DFT results

crystal, space group, system, functional, remark, ZPE-uncorrected E_bind(P_i–vacancy) with attraction taken as positive [eV], "Eb(P–vacancy) for interstitial P (positive = bound, incl. r²SCAN ZPE) [eV]"
copper dialuminide, I4/mcm, "P at a vacancy trap on the Cu sublattice, phosphorus with 2 Cu and 8 Al in its coordination shell", PBEsol on rescaled r2SCAN geometries, not checked against measurements, 1.49, 1.51